Computed values

the gas-phase ligand exchange B(CH3)3 + SiCl(CH3)3 → BCl(CH3)2 + Si(CH3)4 by ωB97X-D3(BJ) => entropy of activation at 298 K and 1 bar (singlet pathway, from separated reactants) -193.8 J/(mol K), ΔZPVE from the separated reactants to the singlet TS 8.6 kJ/mol